trigonal Nb$_{2}$CSe$_{2}$ (space group P3m1) by r2SCAN+rVV10 => cell volume per atom 17.3 Å3/atom
cubic Ni$_{4}$Ga$_{3}$Al (space group Im$\bar{3}$m) by PBEsol => cell volume per atom 11.8 Å3/atom
rhombohedral Nb$_{9}$Ga$_{4}$C$_{8}$ (space group R$\bar{3}$m) by r2SCAN => cell volume per atom 13.0 Å3/atom
monoclinic Mg$_{2}$SiS$_{2}$O$_{6}$F$_{8}$ (space group C2/m) by r2SCAN+rVV10 => cell volume per atom 12.2 Å3/atom